Compound; Space group; System; Theory; Conduction band minimum below the vacuum level [eV]
Ga2CS (11-20); R3m; film thickness 3.5 Å; PBE+D3(BJ); 3.92
HfZrO4 (100); P21; film thickness 10.1 Å; HSE06@PBE; 3.03
CdZnF4 (100); Cmmm; film thickness 13.9 Å; PBE0@PBE; 5.02
SnGe (0001); P-6m2; H-terminated 7.0 Å slab; DFT (PBE); 4.39
LaSiGeTaO8 (100); I-4m2; film thickness 3.5 Å; DFT (PBE); 4.69
wurtzite MgTe (10-10); -; film thickness 15.8 Å; DFT-LDA; 3.60
MgCdTe2 (11-20); R3m; film thickness 6.9 Å; DFT (PBEsol); 3.60
rock salt RbBr (001); Fm-3m; film thickness 13.6 Å; HSE06 hybrid DFT; 1.26